Crystal, Symmetry, Theory, Remark, Maximum zone-center phonon frequency (no LO-TO splitting) [cm⁻¹]
CoNi2Ga, P4/mmm, DFT-PBEsol, without LO-TO splitting, 285
K4ThS4, C2/m, SevenNet-l3i5+D3(BJ) (machine-learned potential), without LO-TO splitting, 274